First-principles data

At the MACE-MPA-0 (machine-learned potential) level, FeCoNi₂ (Pmma, no. 51) ((001) in-plane biaxial strain of +0.8%) shows an energy relative to the unstrained cell of 1.624 meV/atom and a mean in-plane stress, positive in tension of 2.862 GPa.

According to PBE, Au₄In₇Bi (Amm2, no. 38) ((100) in-plane biaxial strain of +1.6%) (remark: doubtful) has an energy relative to the unstrained cell of 3.255 meV/atom.

According to PET-OMat-S (machine-learned potential), NaLaW2O8 (I-4) (+3% uniaxial strain along [001], other dimensions held) has an energy relative to the unstrained cell of 3.554 meV/atom and a uniaxial stress, positive in tension of 2.566 GPa.

According to PBE, a sheet of ordered W₀.₅Mo₀.₅Se₂ (in-plane uniaxial ε = +1.5%, ⊥ shortest lattice translation) has an energy relative to the unstrained cell of 2.204 meV/atom and a uniaxial stress, positive in tension of 1.567 N/m.

At the PBEsol level, ordered InAs₀.₇₅Sb₀.₂₅ (Amm2, no. 38) ((001) in-plane biaxial strain of -4.5%) shows an energy relative to the unstrained cell of 28.66 meV/atom and a mean in-plane stress, positive in tension of -3.577 GPa.

According to rigid-ion Morse (force field), MgZn₅O₆ (R3, no. 146) (ε_biax = +3% in the (101̄0) plane, all other strains zero) has an energy relative to the unstrained cell of 18.67 meV/atom and a mean in-plane stress, positive in tension of 7.993 GPa.

According to PBEsol, W3MoO12 (Cm) (+2.4% uniaxial strain along [100], other dimensions held) has an energy relative to the unstrained cell of 5.480 meV/atom and a uniaxial stress, positive in tension of 5.428 GPa.

According to PBE, CsBa₂AsCl₂ (P6̄m2, no. 187) (+1.5% uniaxial strain parallel to [112̄0]) has an energy relative to the unstrained cell of 0.712 meV/atom and a uniaxial stress, positive in tension of 0.411 GPa.